tetragonal LiSi2BO6 (space group I-42d) by GGA-PBE → density 2.60 g/cm^3, decomposition energy ΔE_d (compound minus competing phases) 74 meV per atom, atomization energy per atom 6.13 eV/atom